First-principles data

compound & space group & system & functional & remark & result \\
\hline
interstitial H in amorphous InGaZnO4 & - & 168-atom sample no. 1, Fermi level at the conduction band minimum, against ½H2 & DD-PBE0 & a learned potential made the glass; not checked against measurements; includes a lasting rearrangement of the glass & formation energy E_f at the most favorable site for OH with two neighboring trapped electrons at charge -1 -0.51 eV \\
α-quartz SiO2 & P3221 & defect pair of Ge incorporated on the Si sublattice and As incorporated on the Si sublattice, charge -1, atom: O with 1 Ge at 1.72 Å and 1 As at 1.82 Å, 1.7 Å from the defect & r2SCAN ΔSCF & such values missed their lab check & ΔBE(O 1s) vs. defect-free bulk -2.05 eV; initial-state component of the oxygen 1s XPS chemical shift, referenced to the defect-free host -0.99 eV; final-state term of the O 1s CLS (referenced to the defect-free bulk) -1.06 eV \\